First-principles data

compound; space group; system; method; energy relative to the unstrained structure [meV/atom]; mean in-plane stress σ_∥ (positive = tensile) [GPa]
Fe2PtNi; Cmmm; -3% biaxial strain in the (010) plane; EAM (force field); 9.144; -4.515